{"compound": "aluminum nitride (AlN)", "system": "V_N-Ga_Al associate, total magnetic moment 0 μB for q = +3 and 1 μB for q = +2", "method": "DD-r2SCAN", "charge-state transition level (3+/2+) referenced to the VBM [eV]": 1.28, "charge-state transition level (3+/2+) under the CBM [eV]": 5.37}
{"compound": "monoclinic zirconium dioxide", "system": "As_Zr, total magnetic moment 1 μB for q = -2 and 0 μB for q = -3", "method": "HSE06 hybrid DFT", "remark": "one charge is never the lowest (negative U); the same atoms are lower as another defect", "charge-state transition level (2−/3−) referenced to the VBM [eV]": 4.86, "charge-state transition level (2−/3−) under the CBM [eV]": 0.43}
{"compound": "tetragonal magnesium fluoride", "system": "Pt_i", "method": "G₀W₀@r2SCAN + r2SCAN relaxation energies", "remark": "a lower state may be missing; spin-orbit coupling matters here, and is left out; less sure for a partly filled d or f shell; the host's gap may be too narrow; a doubtful quasiparticle; not converged with the cell's size; not checked against measurements", "charge-state transition level (0/2−) referenced to the VBM [eV]": 9.34}
{"compound": "B1 lead(II) sulfide", "system": "Rh_Pb", "method": "DD-RSH-CAM", "remark": "spin-orbit coupling matters here, and is left out; less sure for a partly filled d or f shell; this method missed its lab check", "charge-state transition level (+/0) referenced to the VBM [eV]": 0.21, "charge-state transition level (+/0) under the CBM [eV]": 0.37}
{"compound": "HZO (HfZrO4)", "space_group": "Pc", "system": "Y_Zr-N_O associate, ordered alloy, lowest-energy configuration for each charge state", "method": "DD-r2SCAN", "remark": "not checked against measurements", "charge-state transition level (2+/+) referenced to the VBM [eV]": 2.00, "pressure coefficient of ε(+2/+1) − EV [meV/GPa]": -1, "pressure derivative of the (+2/+1) level depth below the conduction-band minimum [meV/GPa]": 15}
{"compound": "monoclinic IGZO (InGaZnO4)", "space_group": "P2/m", "system": "F_i-Sn_Ga associate, cation-ordered structure, total magnetic moment 1 μB for q = +1 and 0 μB for q = 0", "method": "HSE06 hybrid DFT", "charge-state transition level (+/0) referenced to the VBM [eV]": 0.62, "charge-state transition level (+/0) under the CBM [eV]": 2.40}
{"compound": "B-niobium(V) oxide", "space_group": "C2/c", "system": "Li_Nb", "method": "DD-RSH-CAM", "charge-state transition level (+/−) referenced to the VBM [eV]": 2.09, "charge-state transition level (+/−) under the CBM [eV]": 2.73}
{"compound": "Re on In's site in free-standing monolayer InSe", "method": "r2SCAN+rVV10+SOC", "remark": "such values missed their lab check", "charge-state transition level (0/−) referenced to the VBM [eV]": 2.05, "charge-state transition level (0/−) under the CBM [eV]": 0.00, "vacuum-referenced (0/-1) charge transition level [eV]": -4.19}